Rh5Co (space group P4/mmm)
functional: PBEsol+DMFT
largest lasting moment of a d shell in the paramagnet: 0.917 μB
largest instantaneous moment of a d shell: 1.730 μB
mass enhancement of the quasiparticles: 1.631

hexagonal PdFeS2 (space group P-6m2)
functional: PBEsol+DMFT
largest lasting moment of a d shell in the paramagnet: 0.625 μB
largest instantaneous moment of a d shell: 1.788 μB
mass enhancement of the quasiparticles: 1.578

CrMoN2 (space group P4/mmm), at 3 GPa
functional: PBEsol+DMFT
largest lasting moment of a d shell in the paramagnet: 2.203 μB
largest instantaneous moment of a d shell: 2.703 μB

Au2Ni2In2BiSb (space group Pm)
functional: PBEsol+DMFT
largest lasting moment of a d shell in the paramagnet: 0.102 μB
largest instantaneous moment of a d shell: 0.969 μB
mass enhancement of the quasiparticles: 1.234

tetragonal Co8Ru (space group I4/mmm)
functional: PBEsol+DMFT
largest lasting moment of a d shell in the paramagnet: 0.697 μB
largest instantaneous moment of a d shell: 1.621 μB
mass enhancement of the quasiparticles: 2.127

hexagonal Ni7Zr (space group P-6m2)
functional: PBEsol+DMFT
largest lasting moment of a d shell in the paramagnet: 0.277 μB
largest instantaneous moment of a d shell: 1.050 μB
mass enhancement of the quasiparticles: 1.822

trigonal SnVW2Se8 (space group P3m1)
functional: PBEsol+DMFT
largest lasting moment of a d shell in the paramagnet: 0.939 μB
largest instantaneous moment of a d shell: 2.035 μB
mass enhancement of the quasiparticles: 1.588

rhombohedral NiSr3O4 (space group R-3c), on the lattice of Ba3NiO4
functional: PBEsol+DMFT
largest lasting moment of a d shell in the paramagnet: 1.896 μB
largest instantaneous moment of a d shell: 1.935 μB

rhombohedral CrTi3Si4 (space group R-3m)
functional: PBEsol+DMFT
largest lasting moment of a d shell in the paramagnet: 0.382 μB
largest instantaneous moment of a d shell: 1.972 μB
mass enhancement of the quasiparticles: 1.249

monoclinic NiMnSeS3 (space group Cm)
functional: PBEsol+DMFT
largest lasting moment of a d shell in the paramagnet: 3.029 μB
largest instantaneous moment of a d shell: 3.304 μB

La2Rh4Si4ON (space group P4/mmm)
functional: PBEsol+DMFT
largest lasting moment of a d shell in the paramagnet: 0.009 μB
largest instantaneous moment of a d shell: 1.154 μB
mass enhancement of the quasiparticles: 1.027

Heusler FeCo2Si, +1.8% shear strain between [001] and [110]
functional: PBEsol+DMFT
largest lasting moment of a d shell in the paramagnet: 2.474 μB
largest instantaneous moment of a d shell: 2.692 μB